Computed values

hydroxylated m-ZrO2(-111) slab with 4.5 bridge-bonded OH per nm² of surface, Cl atom (in Cl4Ta; bonded to Ta) of the adsorbed product of the step O-H* + TaCl5 → O-TaCl4* + HCl, surface concentration Γ = 0.75 nm⁻² | r2SCAN on r2SCAN+rVV10 geometries (remark: the product may have lower forms) | Bader charge on Cl in the ground state -0.57 e | net Bader charge of the core-ionized chlorine atom, core-hole charge included 0.10 e | screening electrons gained by the adsorbate with the core hole (Bader count, which overstates charge transfer) 0.29
hydroxylated monoclinic HfO2 (-111) facet with 2.3 terminal OH and 2.3 μ-OH groups per nm², Cl atom (bonded to Hf of the surface) of intact adsorbed SiMe2Cl2, surface concentration Γ = 0.76 nm⁻² | r2SCAN on r2SCAN+rVV10 geometries (remark: partly dissociated, with a bond stretched by over 18%; at best metastable, as a reacted form is lower) | Bader charge on Cl in the ground state -0.72 e | net Bader charge of the core-ionized chlorine atom, core-hole charge included 0.01 e | screening electrons gained by the adsorbate with the core hole (Bader count, which overstates charge transfer) 0.17
bare C54-TiSi2(001), Cl atom (bonded to Ti of the surface; one of 2 alike) of reacted SnCl4 (split into Cl2Sn (on Si and Ti) and 2 × Cl (on Ti)), coverage 0.64 per nm² | r2SCAN on r2SCAN+rVV10 geometries (remark: the thin slab distorts; the surface is metastable, as it has a lower form; other products may be lower) | Bader charge on Cl in the ground state -0.62 e | net Bader charge of the core-ionized chlorine atom, core-hole charge included 0.00 e | screening electrons gained by the adsorbate with the core hole (Bader count, which overstates charge transfer) 0.51
bare (0001)-oriented cobalt surface, Cl atom (in Cl3OW; bonded to W) of reacted WOCl4 (split into Cl3OW (on Co) and Cl (on Co)), surface concentration Γ = 1.19 nm⁻² | r2SCAN on r2SCAN+rVV10 geometries (remark: other products may be lower) | Bader charge on Cl in the ground state -0.54 e | net Bader charge of the core-ionized chlorine atom, core-hole charge included 0.03 e | screening electrons gained by the adsorbate with the core hole (Bader count, which overstates charge transfer) 0.83
bare (100)-oriented copper surface, Cl atom (bonded to Hf, and to Cu of the surface; one of 4 alike) of intact adsorbed HfCl4, surface concentration Γ = 0.99 nm⁻² | r2SCAN on r2SCAN+rVV10 geometries | Bader charge on Cl in the ground state -0.64 e | net Bader charge of the core-ionized chlorine atom, core-hole charge included -0.03 e | screening electrons gained by the adsorbate with the core hole (Bader count, which overstates charge transfer) 0.60
bare (010)-oriented β-Ga2O3 surface, Cl atom (in Cl3Zr; bonded to Zr) of reacted ZrCl4 (split into Cl3Zr (on Ga and O) and Cl (on Ga)), surface concentration Γ = 0.73 nm⁻² | r2SCAN on r2SCAN+rVV10 geometries (remark: the surface is metastable, as it has a lower form; other products may be lower) | Bader charge on Cl in the ground state -0.63 e | net Bader charge of the core-ionized chlorine atom, core-hole charge included 0.09 e | screening electrons gained by the adsorbate with the core hole (Bader count, which overstates charge transfer) 0.30
AlN(0001) with NH2 (θ = 3/4) and NH3 (θ = 1/4) coadsorbed on separate top-layer Al atoms, Cl atom (in ClF, which has no bond to the surface; bonded to F; accepting 2 H bonds from N) of reacted ClF3 (split into ClF2 (with no bond to the surface) and F (on H)), surface concentration Γ = 1.00 nm⁻² | r2SCAN on r2SCAN+rVV10 geometries (remark: the slab has an unscreened polarization field; other products may be lower; less sure, as electrons probably drifted into a level that the hole pulls down) | net Bader charge of the core-ionized chlorine atom, core-hole charge included 0.71 e | screening electrons gained by the adsorbate with the core hole (Bader count, which overstates charge transfer) 0.18
clean amorphous Al2O3, Cl atom (bonded to Ti; Cl-Ti 2.24 Å) of intact adsorbed TiCl4, surface concentration Γ = 0.90 nm⁻² | r2SCAN on r2SCAN+rVV10 geometries (remark: one small patch, and a learned potential made the glass; at best metastable, as a reacted form is lower) | Bader charge on Cl in the ground state -0.54 e | net Bader charge of the core-ionized chlorine atom, core-hole charge included 0.07 e | screening electrons gained by the adsorbate with the core hole (Bader count, which overstates charge transfer) 0.18